MACE-MPA-0 (machine-learned potential) gives KCdBiCl6 (#149) an elastic tensor component C44 of 4.76 GPa, an isotropic Poisson ratio (VRH) of 0.305, a speed of sound (longitudinal, polycrystalline) of 2.439 km/s, a polycrystalline transverse sound velocity of 1.290 km/s and a ΘD (elastic) of 133.3 K.

r2SCAN gives Fe2Sc4SiGe3 (#8) a net magnetization of 0.30 Bohr magnetons per atom.

LDA gives Cr substituting for Hg in zinc-blende HgSe (F-43m) (1 in 16) (remark: doubtful: it includes the strain energy of another functional's geometry) a ΔE_sub of 1.03 eV.

r2SCAN predicts that Fe9Al2Ga (#164) has a formation energy of -0.16 eV per atom.

r2SCAN+rVV10 predicts that a neutral S-on-Te antisite in Cd4S3Te (Pm) (32-atom cell, from the pure elements) (remark: doubtful: it includes the strain energy of another functional's geometry) has a defect formation energy of -0.75 eV.

MACE-MPA-0 (machine-learned potential) gives the (010) face of Ni2Zr2Ge3 (#63) (8.5 Å thick film) a γ_surf of 0.71 J/m^2.

HSE06 gives ScMo2AlIn3 (#42) a mean density of states in a window of roughly ±0.4 eV centred on EF of 0.407 states/eV per atom, an arithmetic mean of the Voigt and Reuss shear moduli of 66.26 GPa, a Young's modulus (Voigt–Reuss–Hill average) of 169.5 GPa, a maximum phonon frequency at Γ (simulation cell) of 319.2 cm^-1, an alloy formation enthalpy from the I4/mmm parent compounds ScMo2Al4 and ScMo2In4 of 19.56 meV atom⁻¹ and an isotropic Poisson ratio (VRH) of 0.279.

LDA predicts that a neutral sodium vacancy (V_{Na}) (site 1 of 2) in Na2MnSnSe4 (#81) (32-atom supercell, referenced to the pure elements) (remark: doubtful: it includes the strain energy of another functional's geometry) has a defect formation energy of 2.51 eV.

r2SCAN predicts that cadmium at the zinc position (Cd_{Zn}) in PdZnF6 (#148) (1 out of 4) has a calculated maximum gap around the Fermi energy of 2.038 eV and a calculated electronic gap between occupied and empty levels of 2.038 eV.

r2SCAN predicts that the (001) face of Y5GeTe4 (#87) (9.0 Å thick film) has a mean density of states in a window of roughly ±0.2 eV centred on EF of 0.447 states/eV per atom.

HSE06 gives the (100) face of RuAl8 (#139) (12.6 Å thick film) a mean density of states in a window of roughly ±0.2 eV centred on EF of 0.319 states/eV per atom.

vdW-DF2 predicts that Sb3AsSe6 (#11) (remark: doubtful: it includes the strain energy of another functional's geometry) has a formation energy of -0.08 eV per atom.

r2SCAN+D3(BJ)-ATM gives InAl3P3As (#1) a calculated maximum gap around the Fermi energy of 1.826 eV and a calculated electronic gap between occupied and empty levels of 1.826 eV.

r2SCAN+rVV10 predicts that the (100) surface of AgIn8 (I4/mmm) (9.8 Å film) (remark: doubtful: it includes the strain energy of another functional's geometry) has a γ_surf of 0.53 J/m^2.

optB86b-vdW predicts that Ge5Si2C9 (Pm) has a mean density of states in a window of roughly ±0.4 eV centred on EF of 0.146 states/eV per atom.

r2SCAN predicts that the (001) face of SrSeO3 (#11) (6.2 Å thick film) has an EA of 0.93 eV.

optPBE-vdW predicts that Cd2Zn4S2Te3Se (#5) has a mean density of states in a window of roughly ±0.4 eV centred on EF of 0.041 states/eV per atom.

PBEsol gives indium at the germanium position (In_{Ge}) in BaNiGe (#62) (1 out of 8) a mean density of states in a window of roughly ±0.4 eV centred on EF of 0.606 states/eV per atom.

r2SCAN+rVV10 predicts that a neutral zirconium vacancy (V_{Zr}) in ZrMoS2Te2 (#156) (24 atoms per supercell) has a mean outward NN displacement Δr around the defect of -0.049 angstrom and a greatest distance moved by any host atom of 0.211 angstrom.

r2SCAN gives a neutral gold vacancy (V_{Au}) in Nb3Au (#223) (32 atoms per supercell) a mean outward NN displacement Δr around the defect of -0.072 angstrom and a greatest distance moved by any host atom of 0.082 angstrom.

PBEsol predicts that VRh2 (Pnma) has a lowest Γ-point phonon frequency excluding acoustic modes (imaginary reported as negative) of 69.60 cm^-1.

PBEsol predicts that an isolated sheet of HfSn4SSe9 (remark: doubtful) has an IP of 5.78 eV.

PBEsol predicts that mercury at the zinc position (Hg_{Zn}) (next to 6 Pd and 8 Zn) in Pd2Zn3 (#166) (1 out of 21) has a ΔE_sub of 0.86 eV.

r2SCAN predicts that phosphorus at the oxygen position (P_{O}) (site 2 of 4) in Sr3Sn2O7 (#63) (1 out of 14) has a total spin magnetic moment of the cell of 1 μ_B and a maximum spin magnetic moment on a single atom of 0.346 μ_B.